DFT results

Crystal, Space group, Method, Result
monoclinic C₄O₂S₄, P2₁/c, HISS, theoretical VBM–CBM gap 3.93 eV
tetragonal calcium indium arsenide (CaIn₂As), P4/mmm, WC, cell volume per atom 24.2 Å³/atom